Crystal & Space group & Functional & Unit-cell parameter a [Å] & c [Å] \\
\hline
Pr2MnPd7P3 & I-4m2 & DFT-PBE & 4.167 & 26.41 \\